First-principles data

Within r2SCAN+rVV10, the barium yttrium copper telluride BaYCuTe3 (Cmcm) is found to have a calculated band gap Eg of 0.75 eV.
ilmenite KSbO3 was studied in HSE06 hybrid DFT, where its calculated band gap Eg equals 4.72 eV.